First-principles data

formula	system	functional	remark	result
freestanding Hf₀.₅Zr₀.₅O₂ membrane with (111) faces and 6 cation layers, derived from the polar oIII polymorph (Pca2_1)	polar axis c, Hf and Zr in alternate planes, with 1 × (OH⁻ added on the positive face and H⁺ added on the negative face), doped with 2 N for O and 1 O vacancy per 45 Å² cell, dopants in the outermost cation layer at the polarization's negative face	one-shot HSE06 on r2SCAN+rVV10 orbitals and geometries	not checked against measurements; includes a lasting rearrangement of the host; sensitive to the arrangement of H; the k-mesh can miss a band edge	ionisation energy (polarization's positive face) 6.91 eV; ionisation energy (polarization's negative face) 6.58 eV; electron affinity (polarization's positive face) 2.13 eV; electron affinity (polarization's negative face) 1.79 eV; computed band gap (counting any surface states) 4.79 eV
freestanding ZrO₂ membrane with (110) faces and 8 cation layers, derived from the polar oIII polymorph (Pca2_1)	polar axis c, with 3 × (O replaced by 2 F) on each face per 37 Å² cell	one-shot HSE06 on r2SCAN+rVV10 orbitals and geometries	not checked against measurements; it may have no barrier to the lower form; only metastable; the k-mesh can miss a band edge	ionisation energy (mean of both faces) 10.49 eV; electron affinity (mean of both faces) 4.79 eV
freestanding HfO₂ membrane with (101) faces and 8 cation layers, derived from the polar oIII polymorph (Pca2_1)	polar axis c, at -1.5% biaxial strain, bare	HSE06 on r2SCAN+rVV10 geometries	this method missed its lab check; it may have no barrier to the lower form; only metastable; the k-mesh can miss a band edge	ionisation energy (from the bulk band edge, polarization's positive face) 6.01 eV; ionisation energy (from the bulk band edge, polarization's negative face) 9.04 eV